Calculated properties

With HSE12, we obtain for Cr₃C₂ (chrome carbide) (space group No. 63) ((001) plane strained biaxially by +2%) a density of states within about 0.2 eV of the Fermi level of 0.382 states/eV per atom.
With DFT-PBEsol, we obtain for Ba₃Ga₂Ge₂ (space group No. 71) ((001) plane strained biaxially by +2.4%) a density of states within about 0.2 eV of the Fermi level of 0.395 states/eV per atom, an energy relative to the unstrained cell of 7.708 meV/atom and a mean in-plane stress, positive in tension of 1.680 GPa.
With r²SCAN+rVV10, we obtain for NiGe (space group C2/m) (+1% biaxial strain in the (001) plane) a density of states within about 0.2 eV of the Fermi level of 0.366 states/eV per atom, an energy relative to the unstrained cell of 2.107 meV/atom and a mean in-plane stress, positive in tension of 2.676 GPa.
With DFT-PBEsol, we obtain for Y₂AuZn₃ (space group No. 99) a density of states within about 0.2 eV of the Fermi level of 0.721 states/eV per atom.
Calculations on V5Ru2Fe (space group I4/mmm) (-2% uniaxial strain along [001]) with DFT (LDA) yield a density of states within about 0.2 eV of the Fermi level of 0.903 states/eV per atom.
With rMS-RPBEl, we obtain for NpCr₂Ge₂ (space group No. 139) a density of states within about 0.2 eV of the Fermi level of 1.417 states/eV per atom, a spin polarisation near the Fermi level of 77.89 % and a largest spin moment on one atom of 3.634 μB.
With r²SCAN+rVV10, we obtain for Zr₂Nb₂Si₃ (space group No. 12) a density of states within about 0.2 eV of the Fermi level of 0.400 states/eV per atom.
Calculations on BaSbAs (space group No. 11) (+0.5% strain applied along the [001] axis) with DFT-r2SCAN (remark: doubtful) yield a density of states within about 0.2 eV of the Fermi level of 0.292 states/eV per atom.
With LAK, we obtain for α-Sr2VO4 (space group I4/mmm) a density of states within about 0.2 eV of the Fermi level of 0.272 states/eV per atom, a spin polarisation near the Fermi level of 99.63 % and a largest spin moment on one atom of 1.002 μB.
Calculations on HfVMo2N4 (space group P3m1) with r²SCAN-L (remark: doubtful: the average over energy may be far from the value at the Fermi level itself, and can even change the other way) yield a density of states within about 0.2 eV of the Fermi level of 0.464 states/eV per atom.
Calculations on Pt3Cu4 (space group R3m) (+2% biaxial strain in the (0001) plane, other dimensions held) with DFT-HSE06 yield a density of states within about 0.2 eV of the Fermi level of 0.343 states/eV per atom.
Calculations on Cu₆GaSb (space group No. 25) (sheared by +6.75% between the [001] and [100] axes) with WC yield a density of states within about 0.2 eV of the Fermi level of 0.272 states/eV per atom.
With r²SCAN+SOC, we obtain for KTiTe₂ (space group No. 160) a density of states within about 0.2 eV of the Fermi level of 0.449 states/eV per atom, a largest spin moment on one atom of 0.937 μB and a largest orbital moment on one atom, in size of 0.020 μB.
Calculations on CdCuZn2Se4 (space group I-42m) (on the lattice of MgCuZn2Se4) with DFT (LDA) yield a density of states within about 0.2 eV of the Fermi level of 0.533 states/eV per atom.
With BEEF-vdW, we obtain for Fe2Ga2Se5 (space group P-3m1) (remark: not the ground state) a density of states within about 0.2 eV of the Fermi level of 0.921 states/eV per atom, a spin polarisation near the Fermi level of -69.50 % and a largest spin moment on one atom of 3.272 μB.
With DFT (LDA), we obtain for RhCo₃Ni₂ (space group No. 38) a density of states within about 0.2 eV of the Fermi level of 1.140 states/eV per atom, a spin polarisation near the Fermi level of -43.45 % and a largest spin moment on one atom of 1.714 μB.
Calculations on Sc₄Bi₂PSe (space group No. 123) with DFT (LDA) yield a density of states within about 0.2 eV of the Fermi level of 0.300 states/eV per atom.
Calculations on Co₄PtPd₂Ni₃ (space group No. 99) with DFT-r2SCAN yield a density of states within about 0.2 eV of the Fermi level of 0.865 states/eV per atom, a spin polarisation near the Fermi level of -62.42 % and a largest spin moment on one atom of 2.116 μB.
Calculations on Co₂B₃ (space group No. 194) with DFT-HSE06 yield a density of states within about 0.2 eV of the Fermi level of 0.345 states/eV per atom, an elastic constant C11 of 286.4 GPa, an elastic constant C12 of 305.1 GPa, an elastic constant C13 of 218.1 GPa, an elastic constant C33 of 648.9 GPa and an elastic constant C44 of 208.4 GPa.
With HISS, we obtain for MoMnGaC (space group No. 164) a density of states within about 0.2 eV of the Fermi level of 0.247 states/eV per atom, a spin polarisation near the Fermi level of -12.59 % and a largest spin moment on one atom of 3.646 μB.
Calculations on Pb₂RuTaO₆ (space group No. 123) ((110) plane strained biaxially by +2%) with r²SCAN+SOC yield a density of states within about 0.2 eV of the Fermi level of 0.211 states/eV per atom, a largest spin moment on one atom of 0.762 μB and a largest orbital moment on one atom, in size of 0.010 μB.
With DFT-PBEsol, we obtain for Ga₄AlAsBi₄ (space group No. 44) (constrained to the Ga₄AlAsSb₄ lattice) a density of states within about 0.2 eV of the Fermi level of 0.061 states/eV per atom.
Calculations on SnCd₄Se₄Te (space group No. 160) (constrained to the SnGe₄Se₄Te lattice) with optPBE-vdW yield a density of states within about 0.2 eV of the Fermi level of 0.173 states/eV per atom.
Calculations on V5CoSi2 (space group P-4m2) (+1.2% uniaxial strain along [110]) with DFT-PBEsol yield a density of states within about 0.2 eV of the Fermi level of 0.766 states/eV per atom, an energy relative to the unstrained cell of 1.655 meV/atom and a uniaxial stress, positive in tension of 3.747 GPa.